First-principles data

According to DFT (r2SCAN), trigonal Al1 Ca1 H1 Si1 (P3m1) (species: H2) has a H2 release energy of 1.13 eV per molecule and a first-step weight loss due to H2 release of 1.05 %.